{"formula": "CaC8O", "sg": "Pmmm, #47", "xc": "r2SCAN+rVV10", "V/N [Å^3/atom]": 12.4}
{"formula": "LaBe2H7", "sg": "Pc", "xc": "r2SCAN", "density [g/cm^3]": 3.01, "decomposition energy ΔE_d (compound minus competing phases) [meV/atom]": 14, "cohesive energy (E_coh) [eV atom⁻¹]": 3.11}
{"formula": "VN2Cl2", "sg": "Immm, #71", "xc": "r2SCAN+rVV10", "V/N [Å^3/atom]": 18.7}
{"formula": "BAsO3", "sg": "R3c", "xc": "r2SCAN+D4", "enthalpy of formation [eV atom⁻¹]": -1.85}